Calculated properties

| compound | symmetry | system | method | remark | result |
|---|---|---|---|---|---|
| MgPt5Al2 | I4/mmm | (100) surface, 8.0 Å film | DFT-r2SCAN | - | surface energy 1.77 J/m2 |
| Ga6In3TlMg6 | C2 | - | DFT-r2SCAN | doubtful: it includes the strain energy of another functional's geometry | energy of formation -0.04 eV/atom |
| Ni2Hf2Mg | - | thin film exposing the (100) face, approximately 7 Å thick, indexed in the ordered unit cell, with Sc on the outermost Hf sites | DFT-PBEsol | - | mean distance to the nearest neighbour 2.554 Å; height between the outermost atoms 5.840 Å; distance from a replaced site to the nearest atom of the rest of the film 2.536 Å |
| Sn5PbSiO8 | P-4m2 | middle pair | LC-ωPBE | - | calculated widest gap near the Fermi level 6.565 eV; calculated gap between filled and empty levels 6.565 eV |
| Zn8CdMgTe10 | P1 | neutral Te monovacancy (VTe) (site 7 of 10), 40-atom host supercell, chemical potentials taken from the elemental phases | MACE-MPA-0+D3(BJ) (machine-learned potential) | - | defect formation energy 3.17 eV |
| Ga6P2As3Sb | Pmm2 | neutral As interstitial, 24-atom cell | DFT-r2SCAN | doubtful: a label or description may not fit the structure that was computed | largest shift of a host atom 1.656 Å |
| (100) SnNiRhLaAs surface | P4/nmm | 4.3 Å thick | vdW-DF-cx | doubtful: it includes the strain energy of another functional's geometry | surface energy 1.30 J/m2 |
| ScLaGe2O7 | C2 | neutral O monovacancy (VO) (site 2 of 4), 33 atoms per supercell | HISS | - | calculated widest gap near the Fermi level 5.022 eV; calculated gap between filled and empty levels 5.022 eV |